First-principles data

GGA-PBEsol run on VSiC₂ (R3m, #160) finished: ΘD (elastic) = 735.9 K
GGA-PBEsol run on CaZn₂PCl₃ (Pm, #6) finished: ΘD (elastic) = 218.5 K
GGA-PBEsol run on Ni₃Au₃Ag₂ intermetallic (Fmm2, #42) finished: ΘD (elastic) = 233.2 K
GGA-PBEsol run on RuPdGaAl (F-43m) finished: ΘD (elastic) = 391.2 K
GGA-PBEsol run on ordered Cs₀.₅Rb₀.₅LiSe (P4mm, #99) finished: ΘD (elastic) = 196.5 K
GGA-PBEsol run on barium calcium lead sulfide (Ba₂CaPbS₄) (P2/m, #10) finished: ΘD (elastic) = 265.3 K
PET-OMat-S (machine-learned potential) run on MnCuPtAu intermetallic (Pmmm, #47) finished: ΘD (elastic) = 274.9 K
GGA-PBEsol run on cadmium copper silicide (CdCuSi) (F-43m, #216) finished: ΘD (elastic) = 254.5 K
N12 run on NaGeAs (R3m, #160) finished: ΘD (elastic) = 279.4 K
HSE run on ZrInZn₂ intermetallic (I-4m2, #119) finished: ΘD (elastic) = 250.1 K
GGA-PBEsol run on potassium gallium tin sulfide (KGaSnS₄) (I-4, #82) finished: ΘD (elastic) = 197.4 K
r²SCAN run on KICl (Cm) finished: ΘD (elastic) = 96.32 K
GGA-PBEsol run on SrWO4 (P2/c) finished: ΘD (elastic) = 331.6 K
r²SCAN run on Sn₃Ge₂CPb₂ (R3m, #160) finished: ΘD (elastic) = 202.7 K
GGA-PBEsol run on zinc indium aluminum selenide (ZnInAlSe₄) (I-4, #82) finished: ΘD (elastic) = 234.5 K
GGA-PBEsol run on ordered In₀.₇₅Ga₀.₂₅Sb (R3m, #160) finished: ΘD (elastic) = 204.0 K